Computed values

* ScNb2Rh9 [P4/mmm], neutral N interstitial, 48-atom cell, from the pure elements: BEEF-vdW (remark: doubtful: it includes the strain energy of another functional's geometry) formation enthalpy 0.79 eV
* ThCo$_{9}$Si$_{2}$ [I4$_{1}$/amd], neutral point defect V$_{Co}$ (10-fold site), 24-atom simulation cell, with respect to the elemental phases: r2SCAN+rVV10 (remark: doubtful: it includes the strain energy of another functional's geometry) formation enthalpy 1.44 eV
* Al$_{7}$P$_{5}$As$_{2}$ [R3m], neutral point defect Al$_{i}$, 56-atom simulation cell, with respect to the elemental phases: LDA (remark: doubtful: it includes the strain energy of another functional's geometry) formation enthalpy 3.20 eV
* GaAl3P2As2 [Cmm2], neutral P vacancy, 32-atom cell, from the pure elements: GGA-PBEsol (remark: doubtful) formation enthalpy 3.93 eV
* Ti$_{6}$PtIn [Pm$\bar{3}$], neutral point defect In$_{Ti}$, 32-atom simulation cell, with respect to the elemental phases: BEEF-vdW (remark: doubtful: it includes the strain energy of another functional's geometry) formation enthalpy 0.77 eV
* Ir$_{2}$CoAl$_{4}$ [R$\bar{3}$m], neutral point defect Ir$_{Al}$ (13-fold site), 28-atom simulation cell, with respect to the elemental phases: mBEEF (remark: doubtful: it includes the strain energy of another functional's geometry) formation enthalpy 2.56 eV
* MoRu$_{3}$Ni$_{4}$ [Cm], neutral point defect B$_{i}$, 24-atom simulation cell, with respect to the elemental phases: GGA-PBEsol formation enthalpy 0.54 eV
* ScAlGe [P4/nmm], neutral point defect Sc$_{i}$, 24-atom simulation cell, with respect to the elemental phases: r²SCAN formation enthalpy 4.64 eV
* HfZrCSb [P6$_{3}$mc], neutral point defect V$_{Hf}$, 32-atom simulation cell, with respect to the elemental phases: r²SCAN formation enthalpy 3.91 eV
* IrRh$_{5}$S$_{8}$ [I$\bar{4}$m2], neutral point defect Rh$_{S}$ (next to 1 Ir and 3 Rh), 28-atom simulation cell, with respect to the elemental phases: AM05 (remark: doubtful: it includes the strain energy of another functional's geometry) formation enthalpy 3.22 eV
* Sr$_{3}$Ca$_{2}$Al$_{5}$Sn [P$\bar{6}$m2], neutral point defect V$_{Sr}$ (5-fold site), 33-atom simulation cell, with respect to the elemental phases: HSE (remark: doubtful: it includes the strain energy of another functional's geometry) formation enthalpy 2.32 eV
* La$_{5}$Si$_{2}$Sb [Fmmm], neutral point defect Sb$_{Si}$ (site 2 of 2), 32-atom simulation cell, with respect to the elemental phases: r2SCAN+SOC (remark: doubtful: it includes the strain energy of another functional's geometry) formation enthalpy -0.94 eV
* Ti$_{4}$Co$_{3}$ [R$\bar{3}$], neutral point defect V$_{Ti}$ (next to 8 Ti), Ti-rich limit, 28-atom supercell: PET-OMat-S (machine-learned potential) formation enthalpy 0.20 eV
* Hf$_{2}$Zr$_{2}$S$_{5}$Se$_{3}$ [P3m1], neutral point defect Li$_{i}$, 36-atom simulation cell, with respect to the elemental phases: r2SCAN+D3(BJ)-ATM formation enthalpy -1.73 eV
* FeCoSn4 [I422], neutral Co vacancy, 24-atom cell, from the pure elements: HSE (remark: doubtful: it includes the strain energy of another functional's geometry) formation enthalpy 0.58 eV
* In$_{7}$GaTe$_{3}$Se$_{5}$ [P3m1], neutral point defect V$_{Se}$ (site 3 of 5), 48-atom simulation cell, with respect to the elemental phases: rVV10 formation enthalpy 2.19 eV